| crystal | symmetry | case | theory | result | lab value |
|---|---|---|---|---|---|
| Co3S4 | Fd-3m | - | r²SCAN | formation energy -0.54 eV per atom | formation enthalpy -359 kJ/mol (cubic, 298 K) |
| ZrSc2Y2P3 | C2/m, No. 12 | - | r2SCAN+rVV10 | formation energy -1.15 eV per atom | - |
| Zr4Sb2O13 | P1, No. 1 | - | r²SCAN | formation energy -2.85 eV per atom | - |
| CrNiC | Pnma | - | r²SCAN | density 7.24 g/cc; formation energy ΔEcp relative to the most competing phases 96 meV per atom; cohesive energy Ec 5.16 eV per atom; DOS at EF 0.47 per eV per atom | - |
| chalcopyrite zinc tin nitride | I-42d, No. 122 | (102) facet | r2SCAN+rVV10 | γ_surf 1.97 J/m^2 | - |
| Ti4CO4 | C2/m, No. 12 | - | r²SCAN | net magnetic moment μ 0.00 μB/atom | - |
| ZnAl2SnO6 | P1 | - | r2SCAN+rVV10 | formation energy -2.56 eV per atom | - |
| WPbO3 | P1, No. 1 | - | r2SCAN+U | mean atomic volume 14.6 Å3/atom | - |
| Sn3Se5 | Pnma, No. 62 | - | r2SCAN+rVV10 | mean atomic volume 29.0 Å3/atom | - |
| WSiO4 | C2/m | - | HSE | mean atomic volume 9.3 Å3/atom | - |
| LiSbSe2 | Cm, No. 8 | (112) facet | r²SCAN | γ_surf 0.24 J/m^2 | - |
| Fe2SeS2 | R-3m, No. 166 | - | r2SCAN+rVV10 | calculated smallest valence-to-conduction band separation at the same k-point 0.24 eV | - |